Computed values

compound, space group, system, theory, remark, result
Cu6YO8, #225, "B substituting for O (BO), 1 in every 32 substituted", r2SCAN meta-GGA, -, unit-cell parameter a 9.288 angstrom; average of the 3 shortest interatomic distances from the doping site 1.395 angstrom; change in average atomic volume 2.484 %
NiIrScY, #216, -, rev-vdW-DF2, doubtful: it includes the strain energy of another functional's geometry, ΔE_f -0.72 eV atom⁻¹
TiHfSiGe, #11, -, r2SCAN meta-GGA, -, ΔE_f -0.73 eV atom⁻¹
PtSbSe, #156, "Ge substituting for Sb (GeSb), 1 in every 9 substituted", DFT (PBEsol), -, average DOS within approximately ±0.4 eV of the Fermi level 0.449 states/eV per atom
InAu2La, #194, "(11-20)-oriented surface, 12.0 Å thick", AM05, -, workfunction 3.44 eV
NiPt3, #166, "(11-20)-oriented surface, 6.8 Å thick", HSE03, doubtful: it includes the strain energy of another functional's geometry, E_surf 2.08 J m⁻²
ordered HfS0.5Se1.5, #31, "nanosheet, 2 layers thick", optB88-vdW, -, harmonic average of the effective mass of holes over crystal directions 0.194 m₀
Al3CoRhIr, #99, -, vdW-DF-cx, -, average DOS within approximately ±0.4 eV of the Fermi level 0.300 states/eV per atom; electron spin polarization in an energy window around E_F 7.70 %; largest on-site spin moment 0.295 μ_B